Ca2CuO3 (Immm), Mg on the Cu site, 1 in 5 / PBEsol / substitution energy -2.56 eV
Au2Zn3Sn2 (P63/mmc), In on the Sn site, 1 in 12 / MS0 (remark: doubtful: it includes the strain energy of another functional's geometry) / substitution energy -0.35 eV
HfSnTe4 (P3m1), In on the Sn site, 1 in 4 / r²SCAN+rVV10 (remark: doubtful: it includes the strain energy of another functional's geometry) / substitution energy -0.16 eV
Na2AgP (Cmcm), Cd on the Na site, 1 in 16 / r²SCAN+rVV10 / substitution energy 1.36 eV
InGa3As2Sb2 (C2), Ti on the In site, 1 in 4 / r2SCAN / substitution energy 0.44 eV
Sc4SiTe3 (I4/mmm), Sb on the Si site, 1 in 4 / LDA (remark: doubtful: it includes the strain energy of another functional's geometry) / substitution energy -0.87 eV
Mg5Rh6Cu (C2/m), Au on the Rh site (next to 2 Cu, 6 Mg and 6 Rh), 1 in 12 / SevenNet-0 (machine-learned potential) / substitution energy -0.57 eV
In4Al3Sb7 (Cm), Ge on the Sb site (site 5 of 7), 1 in 21 / PBEsol+D3(BJ) (remark: doubtful: it includes the strain energy of another functional's geometry) / substitution energy 0.51 eV
ZrMnFeP2 (I-4m2), Hf on the Zr site, 1 in 5 / HSE06 / substitution energy 0.27 eV
Cd2Zn2S3Te (Pm), Cu on the Zn site (next to 3 S and 1 Te), 1 in 8 / LDA / substitution energy 1.40 eV
Cd3Zn3S2Se4 (Pm), Te substituting for S (next to 2 Cd and 2 Zn), 1 in 4 / HSE06 (remark: doubtful: it includes the strain energy of another functional's geometry) / substitution energy 0.82 eV
Ca2PtAu (Fm-3m), Na on the Ca site, 1 in 16 / r2SCAN / substitution energy 1.07 eV
ScRh2Si2 (I4/mmm), Pt on the Rh site, 1 in 10 / TM (remark: doubtful: it includes the strain energy of another functional's geometry) / substitution energy 0.17 eV
Ra2ScPtO6 (Fm-3m), Ir on the Pt site, 1 in 4 / LDA (remark: doubtful: it includes the strain energy of another functional's geometry) / substitution energy -1.37 eV
In4NPAs2 (Pmm2), Si on the P site, 1 in 4 / MS-PBEl (remark: doubtful: it includes the strain energy of another functional's geometry) / substitution energy 1.69 eV
Ag2ZnI4 (Pmn21), Ga on the Zn site, 1 in 4 / PET-OMat-S (machine-learned potential) / substitution energy 1.03 eV
Pd5AuAs (P4/mmm), In substituting for Pd (11-fold site), 1 in 20 / r²SCAN+SOC (remark: doubtful: it includes the strain energy of another functional's geometry) / substitution energy -0.17 eV
Cu2ZnGeTe4 (I-4), Cd on the Zn site, 1 in 4 / PET-OMAD-S (machine-learned potential) / substitution energy 0.20 eV
Ca6Pd5 (C2/m), Pt on the Pd site (site 1 of 3), 1 in 15 / PBEsol / substitution energy -0.55 eV
BaPbTa2O6 (Cmmm), N on the O site (6-fold site), 1 in 18 / PBEsol / substitution energy 2.03 eV
Y8ZnAs3Te4 (R-3m), Al substituting for As, 1 in 6 / r2SCAN / substitution energy 3.56 eV
In3Al2AsSb4 (C2), Si on the Sb site (site 3 of 4), 1 in 12 / r²SCAN+SOC (remark: doubtful: it includes the strain energy of another functional's geometry) / substitution energy 1.31 eV
CdI2-type TiTe2, Ge on the Te site, 1 in 18 / rVV10 / substitution energy 1.74 eV
Ti3Ru8Al5 (I4mm), Sn on the Al site (site 1 of 5), 1 in 10 / SCAN+rVV10 (remark: doubtful: it includes the strain energy of another functional's geometry) / substitution energy 1.22 eV